Computed values

With PET-OMat-S (machine-learned potential), we obtain for rhombohedral Be2Zn3S2Te3 in R3m a heat of formation of -0.49 eV/atom.
Calculations on CuNbAl2 in P4/mmm with r2SCAN+rVV10 yield a heat of formation of -0.39 eV/atom.
In experiments on TaC (Fm-3m), the formation enthalpy is -143.09 kJ/mol (298 K). Calculations on hexagonal TaC (tantalum carbide) in P-62m with hybrid DFT (HSE06) yield a heat of formation of -0.19 eV/atom.
With DFT-PBEsol, we obtain for trigonal intermetallic Pd2AuSn2 in P-3m1 a heat of formation of -0.42 eV/atom.
Calculations on rhombohedral intermetallic Zr2Hf3Ir in R-3m with hybrid DFT (HSE06) yield a heat of formation of -0.37 eV/atom.
With DFT (r2SCAN), we obtain for trigonal Y3TeS2 in P-3m1 a heat of formation of -2.03 eV/atom.
With PET-OMAD-S (machine-learned potential), we obtain for orthorhombic intermetallic W3Nb in Cmcm a heat of formation of -0.03 eV/atom.
Calculations on hexagonal Hf4AuGeN2 in P-6m2 with hybrid DFT (HSE06) (remark: doubtful: it includes the strain energy of another functional's geometry) yield a heat of formation of -1.13 eV/atom.